Calculated properties

Formula & Space group & Case & Theory & Result \\
\hline
monoclinic C$_{5}$H$_{8}$S$_{3}$ & C2/c, no. 15 & - & rVV10 & hole conductivity effective mass (directional harmonic mean) 2.622 m0 \\
C12H12N2Te2 & P-1 & -1.5% uniaxial strain along [001] & rVV10 & hole conductivity effective mass (directional harmonic mean) 1.065 m0; strain energy 0.098 meV/atom; uniaxial stress σ (positive in tension) -0.224 GPa \\